r2SCAN run on orthorhombic HfAuGa (space group Pnma, orthorhombic) finished: volumetric mass density = 13.97 g/cc, decomposition energy (negative if stable) = 30 meV per atom, cohesive energy (E_coh) = 4.76 eV atom⁻¹, N(EF) = 0.10 per eV per atom
r2SCAN run on tetragonal K2TlGaO4 (space group I-4, tetragonal) finished: volumetric mass density = 5.13 g/cc, decomposition energy (negative if stable) = 50 meV per atom, cohesive energy (E_coh) = 3.79 eV atom⁻¹